According to r2SCAN, SrCa3Al8 [R3m] has a V/N of 22 Å³ per atom.
At the r2SCAN level, ZrPtGa5 [P4/mmm] shows a V/N of 17 Å³ per atom.